First-principles data

When the (001) face of IrNb (Pmma) (terminated by Nb over 2 Ir) is calculated with r2SCAN, the mean of the two principal surface stresses (tension positive) is 2.4 N/m.
When the (0001) surface of V2CP MAX phase (P63/mmc) (ending in half a plane of P over V) is calculated with r2SCAN, the mean of the two principal surface stresses (tension positive) is 4.4 N/m.
When the (001) face of La<sub>3</sub>SbN<sub>2</sub> (Pmmn) (terminated by Sb over 2 La) is calculated with r2SCAN, the mean of the two principal surface stresses (tension positive) is 0.9 N/m.
We ran r2SCAN+rVV10 on the (210) face of Bi<sub>2</sub>Sr<sub>2</sub>Ba<sub>2</sub>O (I4/mmm) (terminated by Bi2Sr2Ba2O over Bi2Sr2Ba2O) and found that its mean of the two principal surface stresses (tension positive) is 0.2 N/m.
When the (110) face of VTi<sub>3</sub>N<sub>4</sub> (Cmmm) (terminated by half a layer of Ti over 2 N) is calculated with r2SCAN, the mean of the two principal surface stresses (tension positive) is 0.3 N/m.
We ran r2SCAN on the (001) face of PdScSi (Pnma) (terminated by Pd over Si) and found that its mean of the two principal surface stresses (tension positive) is 2.3 N/m.
We ran r2SCAN on the (40-1) face of Nb<sub>2</sub>MnSe<sub>4</sub> (C2/m) (terminated by half a layer of Se over half a layer of Mn, half a layer of Nb, half a layer of Se, half a layer of Se, half a layer of Nb, Se, half a layer of Mn, half a layer of Se and Nb) and found that its mean of the two principal surface stresses (tension positive) is 0.5 N/m.
We ran r2SCAN on the (010) face of D0a Pt<sub>3</sub>Nb (terminated by half a layer of Pt over NbPt) and found that its mean of the two principal surface stresses (tension positive) is 2.1 N/m.
When the (112) face of Ca<sub>5</sub>Ge<sub>3</sub> (I4/mcm) (terminated by half a layer of Ca over Ca) is calculated with r2SCAN, the mean of the two principal surface stresses (tension positive) is 0.7 N/m.
When the (110) surface of Cs2IrCl6 (Fm-3m) (ending in 2 Cl over Cs2IrCl2) is calculated with r2SCAN+rVV10, the mean of the two principal surface stresses (tension positive) is 0.1 N/m.
When the (1-10) face of CuC<sub>2</sub>NH<sub>2</sub>Br (P-1) (terminated by H over H) is calculated with r2SCAN+rVV10, the mean of the two principal surface stresses (tension positive) is -0.4 N/m.
We ran r2SCAN on the (10-110) face of CrTi<sub>4</sub>C<sub>5</sub> (R-3m) (terminated by CrTi4C5 over CrTi4C5) and found that its mean of the two principal surface stresses (tension positive) is 4.2 N/m.